Calculated properties

Q: What does PBEsol give for Ga2AlN3 (space group Cmc21) (-2.4% biaxial strain in the (001) plane)?
A: The longest distance from Al to its first shell of neighbours is 1.889 Å and the strain normal to the (001) plane is 1.196 %.

Q: What does PBE give for beta-GaAlO3 (space group No. 12) (+1.2% biaxial strain in the (010) plane)?
A: The longest distance from Al to its first shell of neighbours is 2.036 Å and the strain normal to the (010) plane is -0.545 %.

Q: What does r²SCAN+D3(BJ) give for Al8Te2Se3S3 (space group No. 8) (-0.75% biaxial strain in the (100) plane)?
A: The longest distance from Al to its first shell of neighbours is 2.615 Å and the strain normal to the (100) plane is 0.506 %.

Task: estimate the PBEsol result for GaAlNP (space group No. 25) (-1.5% uniaxial strain along [100]).
Answer: longest distance from Al to its first shell of neighbours 1.948 Å and mean transverse strain 0.459 %

Q: What does PBEsol give for InGa2AlO6 (space group No. 8) (-0.8% biaxial strain in the (001) plane)?
A: The longest distance from Al to its first shell of neighbours is 1.802 Å and the strain normal to the (001) plane is 0.512 %.

Q: What does r2SCAN give for YSc2AlN4 (space group No. 8) (-0.75% biaxial strain in the (100) plane)?
A: The longest distance from Al to its first shell of neighbours is 2.157 Å and the strain normal to the (100) plane is 0.294 %.

Task: estimate the PBEsol result for Ga3AlSbPAs2 (space group Pm) (-1.5% biaxial strain in the (001) plane).
Answer: longest distance from Al to its first shell of neighbours 2.481 Å and strain normal to the (001) plane 0.921 %

Q: What does PBEsol give for AgAl3 (space group No. 65) (-0.8% uniaxial strain along [010])?
A: The longest distance from Al to its first shell of neighbours is 2.865 Å.